First-principles data

Crystal	Symmetry	Theory	Heat of formation [eV atom⁻¹]
Na4PtPd	R-3m	PET-OMat-S (machine-learned potential)	0.05
V6GeSi	Pm-3	SevenNet-0 (machine-learned potential)	-0.40